DFT results

HSE06 run on Au3 In1 Sc4 (space group R-3m), ε_biax = +2% in the (10-10) plane finished: calculated band gap = 0.00 eV